First-principles data

DFT (LDA) predicts that ScInN2 [P-3m1] has an electron effective mass of 0.37 electron masses.
DFT-PBEsol gives Nb3O10V [Pm, no. 6] an electron effective mass of 1.79 electron masses.
LMBJ predicts that AlAs4GaInV [Pm, no. 6] has an electron effective mass of 0.74 electron masses.
vdW-DF3-opt2 predicts that As2Sr3 [P-3m1, no. 164] has an electron effective mass of 0.45 electron masses.
optB88-vdW predicts that Ba2F2OSe2Zn2 [I4/mmm, no. 139] has an electron effective mass of 0.34 electron masses.
DFT-PBEsol gives CsK2Cu3As2 [R-3m] an electron effective mass of 0.30 electron masses.
DFT-r2SCAN predicts that CuGaSeTe [Cc] has an electron effective mass of 0.07 electron masses.
DFT-PBEsol gives Cs2Rb2I3Br [Cm] an electron effective mass of 0.34 electron masses.
DFT (LDA) predicts that CuAu-ordered GaAlN2 [P-4m2] (at 12 GPa) has an electron effective mass of 0.37 electron masses.
DFT-r2SCAN predicts that Cl4Fr2Ge [I4/mmm, no. 139] has an electron effective mass of 0.28 electron masses.
HSE12+SOC predicts that SrCa5O6 [C2/m] (remark: doubtful) has an electron effective mass of 0.53 electron masses.
SG4 gives CsO2Sc [R-3m, no. 166] an electron effective mass of 0.42 electron masses.
revTPSS gives BeCd2SeTe2 [Imm2, no. 44] an electron effective mass of 0.12 electron masses.
TM predicts that Br6IrLiRb2 [P-3m1, no. 164] has an electron effective mass of 0.91 electron masses.
DFT-r2SCAN predicts that LiScIrP [F-43m] has an electron effective mass of 0.14 electron masses.
DFT-HSE06 gives Cl6Cs2LiRh [P-3m1, no. 164] (remark: doubtful) an electron effective mass of 1.84 electron masses.